DFT results

Task: estimate the BLYP result for the (110) surface of Hf5Mn4Ga in P4/mmm (4.5 Å film).
Answer: electron work function 3.3 eV

Q: What does LDA give for the (10-10) surface of Ca4RhAg3 in R-3m (5.8 Å film)?
A: The electron work function is 2.5 eV.

Q: What does HSE06 give for a film, in (001) orientation, of NbGe (thickness ~10 Å, Ti replacing the outermost Nb atoms)?
A: The electron work function is 4.0 eV.

Q: What does PBEsol give for a (101) film of Pt4Ag (about 10 Å thick ({531} on the underlying cubic axes), with Pd for the outermost Pt)?
A: The electron work function is 4.9 eV.

Task: estimate the HSE06 result for Rh5Pt4(001) surface in I4/mmm (7.7 Å slab).
Answer: electron work function 5.4 eV

Task: estimate the TM result for Cl_S (site 2 of 5) in a sheet of ZrSn4S10 (1 of 20 replaced) (remark: doubtful).
Answer: electron work function 5.4 eV

Q: What does r2SCAN+SOC give for fluorite-type PtSn2(110) surface in Fm-3m (9.1 Å slab)?
A: The electron work function is 4.5 eV.

Task: estimate the PBEsol result for HfRuCoAl(110) surface in F-43m (4.3 Å slab).
Answer: electron work function 4.4 eV

Task: estimate the HSE06 result for a film, in (100) orientation, of Au4Ag5In (ca. 7 Å thick, in the ordered crystal's own setting) (remark: doubtful).
Answer: electron work function 4.2 eV

Q: What does PBEsol give for a film, in (100) orientation, of Ta2WMn (t_film ≈ 9 Å, surface ∥ parent {110}_cubic, outermost Mn → Fe)?
A: The electron work function is 4.7 eV.

Q: What does PBEsol give for the (010) surface of La3Ga3Ge in Imm2 (4.4 Å film)?
A: The electron work function is 3.2 eV.

Task: estimate the LDA result for Y4ScCu5(110) surface in P4/mmm (9.6 Å slab).
Answer: electron work function 3.5 eV

Task: estimate the HSE12s result for BaCu2Ga5(010) surface in Immm (14.2 Å slab).
Answer: electron work function 3.9 eV

Task: estimate the optPBE-vdW result for Ta2NbWC3(11-20) surface in R3m (7.7 Å slab).
Answer: electron work function 4.2 eV

Q: What does HISS give for a film, in (110) orientation, of Ta3W (thickness ~9 Å, Mo replacing the outermost W atoms)?
A: The electron work function is 4.9 eV.

Q: What does r2SCAN+SOC give for Ca2Au3Zn6(10-10) surface in P-62m (19.8 Å slab)?
A: The electron work function is 3.8 eV.

Task: estimate the r²SCAN result for a film, in (010) orientation, of Cu5Sb (thickness ~8 Å, Pb replacing the outermost Sb atoms).
Answer: electron work function 4.3 eV

Q: What does r²SCAN give for VIr5(100) surface in Cmmm (5.7 Å slab)?
A: The electron work function is 5.2 eV.

Q: What does r²SCAN give for the (0001) surface of NbGe2 in P6422 (9.0 Å film)?
A: The electron work function is 4.3 eV.

Task: estimate the mTASK result for the (101) surface of Ru2Al3 in I4/mmm (9.0 Å film).
Answer: electron work function 3.2 eV

Task: estimate the HISS result for HfTi3Cu2(110) surface in P4mm (8.4 Å slab).
Answer: electron work function 4.1 eV

Task: estimate the LDA result for a two-dimensional crystal of CoPtSe4 in P2/m (number of layers: 2).
Answer: electron work function 5.7 eV

Task: estimate the rVV10 result for a two-dimensional crystal of TaTe3 in P2_1/m (number of layers: 2).
Answer: electron work function 4.6 eV

Q: What does HSE06 give for Ta3WMo2(110) surface in P4/mmm (4.5 Å slab)?
A: The electron work function is 4.7 eV.